First-principles data

- Ti₂ZrSe₅Te (P3m1), +3% isotropic strain within the (0001) plane: r²SCAN (remark: doubtful: the average over energy may be far from the value at the Fermi level itself, and can even change the other way) average DOS within approximately ±0.2 eV of the Fermi level 0.224 states/eV per atom